First-principles data

compound	space group	functional	resistivity times mean free path along worst axis [×10⁻¹⁶ Ω m²]
lanthanum magnesium germanide (LaMg₂Ge₂)	I4/mmm, #139	r2SCAN	26.8